DFT results

DD-r2SCANH gives Rb3KAu2Sb2 (rubidium potassium gold antimonide) in Pm, No. 6 a theoretical largest Eg near the Fermi energy of 2.011 eV and a theoretical HOMO-LUMO energy gap ΔEHL of 2.011 eV.
HSE06 hybrid DFT gives the Ti-Fe-Co-In compound Ti4FeCoIn2 in P-1, No. 2 (remark: doubtful: it includes the strain energy of another functional's geometry) a formation enthalpy of -0.04 eV/atom.
DFT (PBEsol) gives BaGa2Ge2 (barium gallium germanide) in I4/mmm, No. 139 (remark: without LO-TO splitting) a top zone-centre optical mode of 187 cm^-1.
r2SCAN meta-GGA predicts that a (001) slab of Sr3Pt4Ge2 (strontium platinum germanide) in C2/m, No. 12 (8.5 Å film) has an average nearest-neighbor distance ⟨dNN⟩ of 2.646 Å, a film thickness measured between the outermost atomic centers of 6.084 Å and a shortest interatomic distance of 2.387 Å.
DFT (PBEsol) predicts that the Fe-Ni compound Fe3Ni8 in C2/m, No. 12 has a bulk modulus B0 of 223 GPa.
r2SCAN meta-GGA predicts that the Ti-Cu-Ni compound TiCu3Ni2 in R3m, No. 160 has a shear sound speed (polycrystalline) of 2.995 km/s and a Debye temperature ΘD from the average sound velocity of 436.2 K.
r2SCAN meta-GGA gives the (11-20) surface of CaPtAs in P-6m2 (8.4 Å film) a surface energy γ of 1.09 J/m2.
r2SCAN+D3(BJ) predicts that Sc3In2Al3N8 (scandium indium aluminum nitride) in R3m, No. 160 has a formation enthalpy of -1.30 eV/atom.
HISS predicts that a (100) slab of BeCdSe2 (beryllium cadmium selenide) in Pna21, No. 33 (16.8 Å film) has a theoretical lowest direct band-gap energy E_dir of 3.284 eV.
HSE06 hybrid DFT gives Cr2Ir3B5 in Imm2 a near-Fermi-level density of states (DOS, window half-width ≈ 0.4 eV) of 0.349 states/eV per atom.
DFT (PBEsol) predicts that the Pt-Cu-Zn compound Pt9CuZn2 in P4/mmm, No. 123 has a near-Fermi-level density of states (DOS, window half-width ≈ 0.4 eV) of 0.760 states/eV per atom.
r2SCAN meta-GGA predicts that Co2Pt2Ni3 in R3m has a near-Fermi-level density of states (DOS, window half-width ≈ 0.2 eV) of 0.994 states/eV per atom, a spin polarization P close to the Fermi level of -70.33 % and a maximum spin magnetic moment on a single atom of 2.083 μB.